A neutral vacancy on the Se sublattice (site 2 of 3) in rhombohedral LaY₄Se₅ (space group R-3m, #166) (30-site supercell) was studied in r2SCAN+SOC, where its DOS near E_F (about ±0.4 eV) equals 0.521 states/eV per atom. Within r2SCAN, orthorhombic Zr₂ZnN (space group Cmcm, #63) is found to have a DOS near E_F (about ±0.4 eV) of 0.421 states/eV per atom, a shear modulus (VRH average) of 95.27 GPa, a Young's modulus (Voigt–Reuss–Hill average) of 235.8 GPa, a Poisson's ratio (Hill) of 0.238, a polycrystalline longitudinal elastic wave velocity v_l of 6.305 km s⁻¹ and a polycrystalline shear wave velocity of 3.698 km s⁻¹. A neutral Mo-on-Ga antisite in MoCoGa (space group I4mm) (27-atom cell) was studied in r2SCAN, where its DOS near E_F (about ±0.4 eV) equals 0.581 states/eV per atom, its spin polarization near E_F equals 5.61 % and its largest local spin magnetic moment μ_spin equals 1.176 Bohr magnetons. Within r2SCAN+SOC, Ta incorporated on the Nb sublattice (4-fold site) in monoclinic Nb₃S (space group C2, #5) (1 of 24 replaced) is found to have a DOS near E_F (about ±0.4 eV) of 0.577 states/eV per atom. A neutral interstitial H atom in tetragonal YScNb₂Ge₂ (space group P4mm, #99) (24-site supercell) was studied in PBEsol, where its DOS near E_F (about ±0.4 eV) equals 0.697 states/eV per atom. Within PBEsol, Si incorporated on the Al sublattice (next to 8 Al and 4 Ti) in tetragonal TiMoAl₆ (space group P4/mmm, #123) (1 of 24 replaced) is found to have a DOS near E_F (about ±0.4 eV) of 0.398 states/eV per atom. Within r2SCAN+SOC, a neutral vacancy on the Se sublattice (site 1 of 3) in trigonal NbW₂S₃Se₃ (space group P3m1, #156) (36-site supercell) is found to have a DOS near E_F (about ±0.4 eV) of 0.144 states/eV per atom. Within r2SCAN, Al incorporated on the Ga sublattice in tetragonal ordered Mg₇In₀.₅Ga₀.₅ (space group P4/mmm, #123) (1 of 4 replaced) (remark: doubtful) is found to have a DOS near E_F (about ±0.4 eV) of 0.349 states/eV per atom. Within optPBE-vdW, Fe incorporated on the Co sublattice in tetragonal CaCo₂SiP (space group I4mm, #107) (1 of 10 replaced) is found to have a DOS near E_F (about ±0.4 eV) of 0.596 states/eV per atom. Within r2SCAN-L, orthorhombic Ta₅Ni (space group Cmmm, #65) is found to have a DOS near E_F (about ±0.4 eV) of 1.072 states/eV per atom. rhombohedral VSnO₂ (space group R-3m, #166) was studied in TM, where its DOS near E_F (about ±0.4 eV) equals 0.496 states/eV per atom, its spin polarization near E_F equals 78.92 % and its largest local spin magnetic moment μ_spin equals 1.773 Bohr magnetons. Within mBEEF, trigonal Zr₃Ti₃FeSe₂ (space group P31m, #157) is found to have a DOS near E_F (about ±0.4 eV) of 0.735 states/eV per atom.